Simulation summary

| crystal | symmetry | theory | optical absorption edge at 1 μm⁻¹ (direct transitions only) [eV] | calculated energy difference ΔE (absorption onset minus band gap) [eV] | optical absorption edge at 10 μm⁻¹ (direct transitions only) [eV] | 589 nm absorption coefficient due to k-conserving transitions [per μm] | theoretical maximum power conversion efficiency of a 0.5 μm thick solar cell from direct absorption [%] |
|---|---|---|---|---|---|---|---|
| Tl2Sr3Cl8 | C2/m | r2SCAN+rVV10 shifted to the HSE06 gap | 5.58 | 0.23 | 5.89 | 0.00 | 0.0 |